Calculated properties

Crystal; Symmetry; System; measured; Method; Remark; Result
rutile tin dioxide(0 0 1) slab; P4_2/mnm; 4.9 Å film; SnO2 (P42/mnm): electron affinity 4.9 eV; revPBE+D3(BJ); -; conduction band minimum below the vacuum level 5.89 eV
MgSn3O4; I4mm; sheet, 2 layers; -; HSE06@PBE; doubtful; IP 4.67 eV
orthorhombic calcium titanate(0 0 1) slab; -; 8.0 Å film; -; PBEsol; -; IP 6.15 eV
bcc gold(1 1 1) slab; -; 3.7 Å film; Au (fcc, Fm-3m): mean surface energy 1.4 J/m²; PBEsol; -; surface energy σ 1.33 J/m²
ordered Mg0.5Zn0.5H2O2; P2/m; 2D slab, 1 layer; -; HSE06@PBE; -; computed lowest direct bandgap 4.440 eV
MgZn5O6(10-10) slab; P31m; 14.8 Å film; -; PBE; -; computed lowest direct bandgap 1.373 eV
wurtzite gallium antimonide(10-10) slab; P6_3mc; 11.2 Å film; GaSb (zincblende, F-43m): electron affinity 4.03 eV (298 K); PBEsol; -; conduction band minimum below the vacuum level 4.11 eV
zinc-blende silicon carbide; -; -; band gap 2.4 eV (beta); HSE06; -; "computed largest spacing between adjacent energy levels near the Fermi level 2.258 eV; computed E_LUMO − E_HOMO 2.258 eV"
TiTaSi2; R-3m; neutral Ti interstitial, 28-atom cell; -; LAK; -; electronic DOS in a window of about ±0.4 eV centered on the Fermi energy 0.533 states/eV per atom
rock-salt TiN; Fm-3m; -; formation enthalpy -336.6 kJ/mol (face-centred cubic, 298 K); r2SCAN; doubtful: it includes the strain energy of another functional's geometry; formation enthalpy -1.92 eV/atom
HfPtS4; P2/m; -; -; MACE-MPA-0+D3(BJ) (machine-learned potential); -; volume per atom 19.9 Å³ per atom
MgCd3ZnTe5; Cm; -; -; HSE06@PBE; -; "computed largest spacing between adjacent energy levels near the Fermi level 1.932 eV; computed E_LUMO − E_HOMO 1.932 eV"
TiW3; Cmmm; -; -; EAM (force field); -; volume per atom 16.3 Å³ per atom
beta-silver telluride(0 1 0) slab; P2_1/c; 4.4 Å film; -; PBEsol; -; surface energy σ 0.35 J/m²
Mg3CdZn2O6; P3m1; neutral zinc vacancy (V_Zn) (site 2 of 2), 36-atom cell; -; PBE; -; "average outward displacement of the defect's nearest neighbors 0.376 angstrom; max. displacement of host atoms 0.411 angstrom"
Ga2SeS; P-3m1; sheet, 1 layer; -; vdW-DF-C09; doubtful; conduction band minimum below the vacuum level 3.56 eV